MACE-MPA-0 (machine-learned potential) predicts that ScInO3 (scandium indium oxide) [R3c] has an elastic stiffness coefficient c44 of 70.86 GPa, a highest Gamma-point phonon wavenumber of the calculated cell of 605.9 cm⁻¹, a Poisson's ratio (Hill) of 0.308, a longitudinal sound velocity v_l (polycrystalline) of 6.857 km/s, a transverse sound velocity v_t of the polycrystalline aggregate of 3.614 km/s and a Debye temperature from elastic constants of 516.6 K.

PET-OMat-S (machine-learned potential) predicts that MoFeCuMg intermetallic [P4mm] has an elastic stiffness coefficient c44 of 90.72 GPa, a Poisson's ratio (Hill) of 0.318, a longitudinal sound velocity v_l (polycrystalline) of 5.222 km/s, a transverse sound velocity v_t of the polycrystalline aggregate of 2.699 km/s and a Debye temperature from elastic constants of 369.8 K.

PET-OMat-S (machine-learned potential) predicts that TiAgPt2 [P4/mmm] has an elastic stiffness coefficient c44 of 55.67 GPa, a Poisson's ratio (Hill) of 0.371, a longitudinal sound velocity v_l (polycrystalline) of 4.103 km/s, a transverse sound velocity v_t of the polycrystalline aggregate of 1.856 km/s and a Debye temperature from elastic constants of 247.6 K.

MACE-MPA-0 (machine-learned potential) gives aluminium arsenate [I-4] an elastic stiffness coefficient c44 of 14.84 GPa, a Poisson's ratio (Hill) of 0.180, a longitudinal sound velocity v_l (polycrystalline) of 4.161 km/s, a transverse sound velocity v_t of the polycrystalline aggregate of 2.599 km/s and a Debye temperature from elastic constants of 327.6 K.

PET-MAD-S 1.6 (machine-learned potential) gives Sc2AgTiN4 (scandium silver titanium nitride) [P-6m2] an elastic stiffness coefficient c44 of 72.59 GPa and a Poisson's ratio (Hill) of 0.380.

MACE-MPA-0 (machine-learned potential) gives HgCdC2O6 [R-3] an elastic stiffness coefficient c44 of 14.71 GPa, a Poisson's ratio (Hill) of 0.392, a longitudinal sound velocity v_l (polycrystalline) of 4.266 km/s, a transverse sound velocity v_t of the polycrystalline aggregate of 1.795 km/s and a Debye temperature from elastic constants of 260.7 K.

PET-MAD-S 1.6 (machine-learned potential) predicts that ScInN2 [P4/nmm] has an elastic stiffness coefficient c44 of 138.2 GPa, a Poisson's ratio (Hill) of 0.237, a longitudinal sound velocity v_l (polycrystalline) of 7.373 km/s, a transverse sound velocity v_t of the polycrystalline aggregate of 4.328 km/s and a Debye temperature from elastic constants of 624.9 K.

PET-MAD-S 1.6 (machine-learned potential) predicts that TaZr2Si3C6 [P3m1] has an elastic stiffness coefficient c44 of 30.26 GPa, a Poisson's ratio (Hill) of 0.325, a longitudinal sound velocity v_l (polycrystalline) of 7.078 km/s, a transverse sound velocity v_t of the polycrystalline aggregate of 3.601 km/s and a Debye temperature from elastic constants of 511.6 K.

EAM (force field) gives Co2PtPd intermetallic [P4/mmm] an elastic stiffness coefficient c44 of 97.74 GPa, a Poisson's ratio (Hill) of 0.358, a longitudinal sound velocity v_l (polycrystalline) of 4.722 km/s, a transverse sound velocity v_t of the polycrystalline aggregate of 2.223 km/s and a Debye temperature from elastic constants of 316.9 K.

MACE-MPA-0 (machine-learned potential) predicts that Cd2BiAsTe6 [P31m] has an elastic stiffness coefficient c44 of 6.73 GPa.

PBE gives rock salt scandium antimonide [Fm-3m] an elastic stiffness coefficient c44 of 22.50 GPa, a directionally averaged bare plasma frequency of 2.837 eV, a direction-averaged ρλ of 41.29 10⁻¹⁶ Ω m², a Poisson's ratio (Hill) of 0.277, a longitudinal sound velocity v_l (polycrystalline) of 4.550 km/s and a transverse sound velocity v_t of the polycrystalline aggregate of 2.529 km/s.

PET-MAD-S 1.6 (machine-learned potential) predicts that YSc2Ga2N5 (yttrium scandium gallium nitride) [R-3m] has an elastic stiffness coefficient c44 of 85.65 GPa.